tetragonal AlGaScN₃ (space group I4mm) / GGA-PBE / calculated band gap 0.83 eV
trigonal ordered TiMo₀.₅W₀.₅C (space group P3m1), 1/1 superlattice / r²SCAN (remark: doubtful: it includes the strain energy of another functional's geometry) / formation energy -0.54 eV/atom
ordered In₀.₅Ga₀.₅Se₀.₅Te₀.₅, 2D sheet, parallel-stacked bilayer, Se on top of Ga / PBE+D3(BJ) / lattice constant a 4.049 Å / mean distance to the nearest neighbour 2.643 Å / height between the outermost atoms 13.50 Å / spacing of the two layers' centres 8.307 Å
NiRuGeSi (space group P1), 2 + 2 superlattice / GGA-PBE / mean distance from Ni to its 13 nearest neighbours 2.686 Å
tetragonal ordered Cs₀.₅K₀.₅SnI₃ (space group P4/mmm), 1/1 superlattice / BLYP / volume 53.8 Å³/atom
rhombohedral ordered Hg₀.₅Zn₀.₅Se₀.₅Te₀.₅ (space group R3m) / GGA-PBEsol / volume 28.2 Å³/atom
orthorhombic VScSi₂ (space group Pmn2₁) / optB88-vdW / formation energy -0.55 eV/atom
Bi₂SeTe₂, 2D sheet, parallel-stacked bilayer, Te on top of Se / HSE / calculated smallest direct gap 0.875 eV
orthorhombic ordered Zn₀.₅Cd₀.₅Se₀.₅Te₀.₅ (space group Pmm2), 1/1 superlattice / PET-OMat-S (machine-learned potential) / volume 29.7 Å³/atom
Ge2N2O (space group Cmc21) / GGA-PBEsol / electron effective mass 0.33 m_e
monoclinic ordered In₀.₂₅Ga₀.₂₅Al₀.₅As₀.₇₅Sb₀.₂₅ (space group P2₁), 2/2 superlattice / GGA-PBEsol / calculated band gap 0.58 eV
LaYRh2As2 (space group Imm2), 1 + 1 superlattice / r²SCAN / density of states within about 0.4 eV of the Fermi level 0.506 states/eV per atom
orthorhombic PdPtSi₂ (space group Pmc2₁) / GGA-PBE / density of states within about 0.4 eV of the Fermi level 0.261 states/eV per atom
orthorhombic GaAlNAs (space group Pmm2) / GGA-PBE / density of states within about 0.4 eV of the Fermi level 0.149 states/eV per atom
ZrSnS3Te (space group P2), 2 + 2 superlattice / r²SCAN / formation energy -0.80 eV/atom
cubic TiBaO₃ (space group Pm3̄m) / r²SCAN / electron effective mass 0.64 m_e [experiment: TiBaO3 (P4mm): electron mass 6.5 m_e]
PbSb2Te4, sheet, two layers, parallel, Te over Sb / GGA-PBE / electron affinity 4.30 eV
ScSbSe₂Te, 2D sheet, double layer, interlayer rotation 180°, Te at the Se top site / HSE (remark: doubtful) / ionization potential 3.76 eV
InS, 2D sheet, two monolayers in the same orientation, sulfur above sulfur / r²SCAN+D3(BJ) / ionization potential 6.47 eV
monoclinic SbAsSSeI₂ (space group Pm), 1/1 superlattice / LDA (remark: doubtful: it includes the strain energy of another functional's geometry) / formation energy -0.44 eV/atom
SbGaSe₂S, 2D sheet, double layer, interlayer rotation 180°, Se at the Sb top site / PBE+D3 / calculated band gap 0.45 eV
NbS2, sheet, two layers, parallel, S over a deeper S / rVV10 / density of states within about 0.2 eV of the Fermi level 0.649 states/eV per atom / binding energy of the two layers 0.469 J/m²
tetragonal ordered AlAs₀.₅P₀.₅ (space group P4̄m2), 4/4 superlattice / GGA-PBE / volume 22.2 Å³/atom
monoclinic Al₄Ni₃CoSi₄ (space group Cm), 2/2 superlattice / GGA-PBE / density of states within about 0.4 eV of the Fermi level 0.379 states/eV per atom